- wurtzite GaN (P63mc), interstitial Ni, charge +1, spin 1/2, about Cs symmetry, nucleus: Ga with 4 N at 1.94 to 1.95 Å, 3.92 Å from the atom with the most spin, mean of 2 alike: PBEsol on HSE06 geometries nuclear quadrupole coupling constant (NQCC) of gallium-69 13.2 MHz, integrated spin magnetization in the atom's Voronoi volume 0.011 electrons